Simulation summary

bare GaAs(110), surface As atom (bonded to 3 Ga, and to B of the adsorbate; 0.2 Å below the adsorbate-free surface's top heavy atom) beside intact adsorbed BF3, coverage 0.74 per nm² | r²SCAN ΔSCF on r²SCAN+rVV10 geometries (remark: its lab check passed, but had no case like this; its calibration, in a metal, may not carry over) | core-level As 3d5/2 binding energy (from the vacuum level of the adsorbate-free surface, calibrated to one measured line): 45.82 eV